Simulation summary

[PBE+U] Ti2CaSrO6 (P4mm) (remark: doubtful): computed bandgap = 2.17 eV
[HSE06] Na3YF6 (Fm-3m): computed bandgap = 7.33 eV
[r2SCAN] LaYO3 (P3m1), on the lattice of LaScO3: computed bandgap = 4.66 eV
[GFN1-xTB (tight binding)] 3C-SiC, under biaxial strain of +1.5% in the (001) plane, other dimensions fixed: computed bandgap = 1.87 eV [experiment: unstrained SiC (β, sphalerite, F-43m): band gap 2.3 eV (298 K)]
[HSE06@PBE] SnS2 (Fd-3m): computed bandgap = 1.94 eV [experiment: SnS2 (P-3m1): band gap 2.22 eV (single crystal, n-type, grown by chlorine vapor transport)]
[PBEsol] face-centered cubic Hg (Fm-3m): computed bandgap = 0.00 eV [experiment: Hg (solid, R-3m): band gap 0 eV (a metal, no gap)]
[revPBE] Pb6O (P-31c), under biaxial strain of -3% in the (0001) plane, other dimensions fixed: computed bandgap = 0.00 eV
[revPBE] Ti2STe2Se, free-standing 2D crystal, biaxially strained in plane by +1%: computed bandgap = 0.00 eV